DFT results

a-In–Ga–Zn–O with cation ratio In:Ga:Zn = 1:1:4, Zn atom (bonded to 4 O; 3.86 Å from the defect) at an O vacancy holding one H (charge -1; as H on metal; the missing O was bonded to 1 In and 3 Zn; nearest metals Ga at 1.5 Å, In at 1.8 Å, Zn at 2.5 Å, Zn at 2.6 Å and Zn at 3.3 Å) / r²SCAN (remark: not checked against measurements; a learned potential made the glass; metals trap two of the electrons, and in HSE06 such forms are almost never as stable as charge +1; without the cell's charged background, about 0.2 eV higher per unit of positive charge; with the core hole its sign may differ) / Zn 1s binding energy shift in the initial-state approximation, relative to the Zn mean in the pristine film: 0.46 eV / initial-state ΔBE(Zn 1s) vs. the same atom without the defect: 0.02 eV
SiH$_3$ adsorbate layer on Si-terminated PtSi(011), indexed with b < a < c, surface cell area 1.58 nm² / rev-vdW-DF2 (remark: not checked against measurements) / E$_{form}$ per adsorbate (mean, 7.6 nm⁻², reference states SiH$_4$(g), H$_2$(g)): -0.51 eV / E$_{form}$ per adsorbate (mean, 8.9 nm⁻², reference states SiH$_4$(g), H$_2$(g)): -0.27 eV / E$_{form}$ per adsorbate (mean, 10.1 nm⁻², reference states SiH$_4$(g), H$_2$(g)): -0.05 eV
polar orthorhombic (Pca21) ZrO$_2$ with Ba on 3.12% of the cation sites and compensating vacancies on 1.56% of the O sites, biaxially strained (-1%) (001) film, single Zr$_{31}$BaO$_{63}$ SQS, coherent polarization reversal, O-crossing path through Pbcm (cation planes traversed) / HSE06 on r2SCAN+rVV10 geometries / calculated energy band gap (at the transition state): 4.99 eV
Cl substituting for Al at the coincidence interface of Al3Sc(111) with Ru(0001), one solute atom per 0.87 nm², matched at 3:13 surface cells, rotated by 16.1°, Ru strained by 2.7% and 2.7% / r²SCAN (remark: this method missed its lab check; an idealized interface, with no sites tried inside the Ru; the two sides sheared, so it depends on the coverage; the conductor would break within itself first) / effect of solute on work of separation, per solute atom, Rice-Wang (positive = cohesion-enhancing, negative = embrittling), Ru-side fracture surface carrying the solute: -1.94 eV / change in ideal work of separation per area, solute remaining on the Ru surface: -0.36 J/m²
gas-phase reaction MeCpH → cyclo[C(CH2)CHCHCHCH] + H2, MeCpH: 1-methylcyclopentadiene / optB88-vdW//PBE0-D3(BJ) (remark: not checked against measurements) / reaction enthalpy at 298 K: 101.8 kJ mol⁻¹
a-Si$_2$N$_2$O (NH$_2$: 1.7 nm⁻², OH: 3.4 nm⁻², NH: 3.4 nm⁻²), SiH3Cl adsorbed, 1.18 nm² supercell / transition-state theory on ωB97M-V//r2SCAN+rVV10 (remark: not checked against measurements; one patch of a glass that a learned potential made; the slab has a lower form) / Arrhenius activation energy of molecular desorption at 250 °C: 0.37 eV / common logarithm of k$_{des}$ in s⁻¹ for the molecularly adsorbed species leaving intact at 150 °C: 11.3 / common logarithm of k$_{des}$ in s⁻¹ for the molecularly adsorbed species leaving intact at 250 °C: 12.1 / common logarithm of k$_{des}$ in s⁻¹ for the molecularly adsorbed species leaving intact at 350 °C: 12.7 / common logarithm of k$_{des}$ in s⁻¹ for the molecularly adsorbed species leaving intact at 450 °C: 13.1
W on In's site with added H near the interface of amorphous HfO2 on amorphous In3GaZn2O8, 3.0 Å into the amorphous In3GaZn2O8 from interface 1 / TASK (remark: one site in one model; shallow levels aren't counted; the passivant doesn't stay bonded at the defect) / most stable defect charge state with the Fermi energy at the amorphous In$_3$GaZn$_2$O$_8$ valence-band edge: 4 e / most stable charge state when E$_F$ lies at the CBM of a-In$_3$GaZn$_2$O$_8$: 1 e
CCH$_2$CH$_2$CCCH$_2$CHC* → CH$_2$CCCH$_2$CHC* + CH$_2$C* on Ir(211) / harmonic transition-state theory on RPBE//rev-vdW-DF2 / log10 k$_f$(200 °C) in s⁻¹: -3.8 / log10 k$_f$(300 °C) in s⁻¹: -0.7 / log10 k$_f$(400 °C) in s⁻¹: 1.6 / common logarithm of the rate constant of the back reaction in s⁻¹ per site, at 300 °C and unit coverages: -0.3